{"formula": "Pb5Se3Te2(100)", "sg": "No. 12", "case": "6.4 Å thick layer", "xc": "LDA", "electron affinity [eV]": 4.1}
{"formula": "Zr3CN", "case": "(0001) film, about 10 Å thick", "xc": "PBEsol", "density of states within about 0.2 eV of the Fermi level [states/eV per atom]": 0.729}
{"formula": "FeCoNi(11-20)", "sg": "No. 156", "case": "4.9 Å thick layer", "xc": "LDA", "density of states within about 0.2 eV of the Fermi level [states/eV per atom]": 1.315, "spin polarisation near the Fermi level [%]": -67.40, "largest spin moment on one atom [μB]": 2.962}
{"formula": "HfZrTiSe6", "sg": "No. 146", "case": "nanosheet, 2 monolayers", "xc": "PBE+D3(BJ)", "cleavage energy [J/m²]": 0.5}